Calculated properties

With r2SCAN, we obtain for LaNbO3 (Pbca) a ρ of 6.55 g/cm³, an energy relative to competing phases of 0 meV atom⁻¹ and a cohesive energy of 7.01 eV per atom.

Calculations on Cs2BaFe12O20 (Fm-3, #202) with r²SCAN+U yield a ρ of 4.13 g/cm³.

Calculations on Sr3YFeN4 (P21/m) with r2SCAN yield a ρ of 4.71 g/cm³, an energy relative to competing phases of 57 meV atom⁻¹ and a cohesive energy of 4.71 eV per atom.

Calculations on In2BiSb (P2/m, #10) with r²SCAN+rVV10 yield a ρ of 6.70 g/cm³, a cohesive energy of 2.71 eV per atom and a DOS at E_F of 0.029 per eV per atom.

Calculations on ScNiAg3Bi3 (Pmm2, #25) with r²SCAN+rVV10 yield a ρ of 9.87 g/cm³, an energy relative to competing phases of 56 meV atom⁻¹, a cohesive energy of 3.50 eV per atom and a DOS at E_F of 0.27 per eV per atom.

With r2SCAN, we obtain for Cr6Pt (C2/m, #12) a ρ of 8.97 g/cm³, an energy relative to competing phases of 34 meV atom⁻¹, a cohesive energy of 3.90 eV per atom and a DOS at E_F of 0.26 per eV per atom.

Calculations on La2VCo16 (R3m) with r2SCAN yield a ρ of 8.39 g/cm³, an energy relative to competing phases of 42 meV atom⁻¹, a cohesive energy of 4.63 eV per atom and a DOS at E_F of 0.97 per eV per atom.

Calculations on Be4NiO5 (Pmn21, #31) with r2SCAN yield a ρ of 3.91 g/cm³, an energy relative to competing phases of 68 meV atom⁻¹ and a cohesive energy of 5.95 eV per atom.

With r²SCAN+U+rVV10, we obtain for Cu3MnTc4O12 (Im-3, #204) a ρ of 6.63 g/cm³.

With r2SCAN, we obtain for Pd3C2 (C2/m, #12) a ρ of 8.93 g/cm³, an energy relative to competing phases of 73 meV atom⁻¹, a cohesive energy of 5.43 eV per atom and a DOS at E_F of 0.23 per eV per atom.

Calculations on In2TeSe4 (I4/m, #87) with r²SCAN+rVV10 yield a ρ of 5.61 g/cm³ and a cohesive energy of 3.15 eV per atom.

Calculations on Co2PdGa2 (Immm, #71) with r2SCAN yield a ρ of 9.15 g/cm³, an energy relative to competing phases of 183 meV atom⁻¹, a cohesive energy of 4.00 eV per atom and a DOS at E_F of 0.39 per eV per atom.

With r²SCAN+rVV10, we obtain for Au4MoTe4 (P1, #1) a ρ of 10.85 g/cm³, an energy relative to competing phases of 84 meV atom⁻¹, a cohesive energy of 3.53 eV per atom and a DOS at E_F of 0.24 per eV per atom.

Calculations on Co6B (P63/mmc, #194) with r2SCAN yield a ρ of 8.71 g/cm³, an energy relative to competing phases of 113 meV atom⁻¹, a cohesive energy of 4.90 eV per atom and a DOS at E_F of 0.44 per eV per atom.

Calculations on GeNb2O5 (P-1, #2) (without spin polarization) with r2SCAN yield a ρ of 4.61 g/cm³ and a cohesive energy of 6.29 eV per atom.

With r2SCAN, we obtain for VPt2Al3 (R-3m, #166) a ρ of 9.13 g/cm³, an energy relative to competing phases of 75 meV atom⁻¹, a cohesive energy of 5.33 eV per atom and a DOS at E_F of 0.38 per eV per atom.

Calculations on SnMoN (P-3) with r²SCAN+rVV10 yield a ρ of 6.53 g/cm³, an energy relative to competing phases of 93 meV atom⁻¹, a cohesive energy of 5.07 eV per atom and a DOS at E_F of 0.30 per eV per atom.

With r2SCAN, we obtain for ScHgIn (P63/mmc, #194) a ρ of 9.07 g/cm³, a cohesive energy of 2.67 eV per atom and a DOS at E_F of 0.491 per eV per atom.

With r2SCAN, we obtain for CoNi4Pt (Cmmm, #65) a ρ of 11.77 g/cm³, an energy relative to competing phases of 21 meV atom⁻¹, a cohesive energy of 4.88 eV per atom and a DOS at E_F of 0.87 per eV per atom.

Calculations on Sc2TaNiOs4B2 (P4/mbm, #127) with r2SCAN yield a ρ of 13.75 g/cm³, an energy relative to competing phases of -36 meV atom⁻¹, a cohesive energy of 7.14 eV per atom and a DOS at E_F of 0.52 per eV per atom.

Calculations on Zr2Ta8Mn9 (I4/mmm, #139) with r2SCAN yield a ρ of 12.17 g/cm³, an energy relative to competing phases of 41 meV atom⁻¹, a cohesive energy of 5.56 eV per atom and a DOS at E_F of 0.38 per eV per atom.

Calculations on Ti6Ge (R-3m, #166) with r2SCAN yield a ρ of 5.00 g/cm³, an energy relative to competing phases of 231 meV atom⁻¹, a cohesive energy of 4.63 eV per atom and a DOS at E_F of 0.88 per eV per atom.

Calculations on Sn2Ge (C2/m, #12) with r2SCAN yield a ρ of 5.56 g/cm³, an energy relative to competing phases of 27 meV atom⁻¹, a cohesive energy of 3.44 eV per atom and a DOS at E_F of 0.01 per eV per atom.

Calculations on Au2RuO6 (P-1, #2) with r²SCAN+U yield a ρ of 6.67 g/cm³, an energy relative to competing phases of 183 meV atom⁻¹ and a DOS at E_F of 0.29 per eV per atom.

Calculations on Ti2Co3CuGa2 (P4/nmm, #129) with PBEsol yield a ρ of 8.09 g/cm³, an energy relative to competing phases of 5 meV atom⁻¹ and a DOS at E_F of 0.49 per eV per atom.

Calculations on Cu5InO4 (I222, #23) with r2SCAN yield a ρ of 6.03 g/cm³, an energy relative to competing phases of 122 meV atom⁻¹, a cohesive energy of 4.05 eV per atom and a DOS at E_F of 0.07 per eV per atom.

Calculations on CuInO (P-3) with r2SCAN yield a ρ of 7.66 g/cm³, an energy relative to competing phases of 140 meV atom⁻¹, a cohesive energy of 3.95 eV per atom and a DOS at E_F of 0.23 per eV per atom.

With r2SCAN, we obtain for Li3WO4(OH) (Cc, #9) a ρ of 5.06 g/cm³ and a cohesive energy of 5.08 eV per atom.

With r²SCAN+rVV10, we obtain for Cu2Hg2SnSe5 (P4/mmm, #123) a ρ of 7.48 g/cm³, an energy relative to competing phases of 156 meV atom⁻¹, a cohesive energy of 2.83 eV per atom and a DOS at E_F of 0.37 per eV per atom.

With r²SCAN+rVV10, we obtain for TiCu3P2 (P4/mmm, #123) a ρ of 6.48 g/cm³, an energy relative to competing phases of 301 meV atom⁻¹, a cohesive energy of 4.27 eV per atom and a DOS at E_F of 0.60 per eV per atom.

Calculations on Li3Ni10Mn2O16 (P2221, #17) with r²SCAN+U yield a ρ of 5.70 g/cm³ and an energy relative to competing phases of 44 meV atom⁻¹.

Calculations on Ca2Ge2O6(O2) (P-1, #2) with r2SCAN yield a ρ of 3.42 g/cm³, an energy relative to competing phases of 78 meV atom⁻¹ and a cohesive energy of 4.93 eV per atom.